* ordered SnTe0.25Se0.75 [Pm, monoclinic]: HSE06 calculated least direct gap 1.20 eV, calculated band gap with spin-orbit coupling 0.76 eV
* Li3TbTe3 [R-3]: G0W0 from HSE06 (remark: 4f levels left out) least direct gap by G0W0 from HSE06 3.74 eV, excess of the least direct gap over the band gap by G0W0 from HSE06 0.47 eV
* AlSbO3 [R-3], (0001) surface: r2SCAN surface energy 0.0 J/m²
* Sr2Bi2S5 [Pnma, orthorhombic]: HSE06 calculated band gap 1.7 eV
* β-Be(OH)2: HSE06 calculated band gap 7.5 eV
* La4Ag2O [I4/mmm, tetragonal]: r2SCAN volume 28 Å³ per atom
* PrTiN2 [Pmmn, orthorhombic], (001)-oriented surface: r2SCAN work function 1.9 eV
* rock-salt ZrC: r2SCAN shear modulus 172 GPa, Young's modulus 413 GPa [experimental value: shear modulus = 170 GPa (single crystal), Young's modulus = 395 GPa (298 K)]
* Sc4SiS2 [Cmmm, orthorhombic]: r2SCAN shear modulus 50 GPa, Young's modulus 124 GPa
* NaC6H3O4N2·2H2O [P-1, triclinic]: r2SCAN net magnetic moment 0.0 μB per atom
* Ag3PS4 [Pmn21]: the RPA on formation and cohesion (on r2SCAN's orbitals) cohesive energy by the RPA 3.05 eV per atom, formation energy by the RPA -0.23 eV per atom
* Y3CdN [Imma], (112) surface: r2SCAN surface energy 1.4 J/m²
* MnGa [I4_1/amd, tetragonal]: PBEsol volume 13 Å³ per atom
* spinel ZnIn2O4 [Fd-3m]: G0W0 with the Wannier-Mott model (from r2SCAN) energy of the lowest direct exciton by G0W0 and the Bethe-Salpeter equation 3.19 eV
* BaZnOSe [Cmcm, orthorhombic]: r2SCANh calculated band gap 3.1 eV
* ordered Hg0.5Cd0.5Se0.5S0.5 [R3m, rhombohedral]: r2SCAN+rVV10 bulk modulus 58 GPa
* D019 Mn3Ga [P6_3/mmc, hexagonal]: r2SCAN formation energy -0.2 eV per atom
* CaAgAsO4 [Cmcm, orthorhombic]: r2SCAN shear modulus 38 GPa, Young's modulus 101 GPa
* CaY2O4 [Fd-3m, cubic]: HSE06 with spin-orbit coupling excess of the least direct gap over the band gap by HSE06 with spin-orbit coupling 0.11 eV, narrowing of HSE06's band gap by spin-orbit coupling 0.00 eV
* Mn5Ga2Al [I4/mmm]: r2SCAN volume 14 Å³ per atom
* chalcopyrite MgSiAs2 [I-42d, tetragonal]: r2SCAN relative energy of the α-NaFeO2-type form 271 meV per atom
* VCrGeC [P-3m1]: r2SCAN volume 12 Å³ per atom
* Ca2NiWO6 [P21/c]: r2SCAN+U calculated band gap 3.4 eV
* beta-VTeO4: r2SCAN+DMFT at 600 K magnetic ions' share of the states at the poorer edge of the gap by DMFT, taken as 0 if there is no gap or a wide band sets it 78 %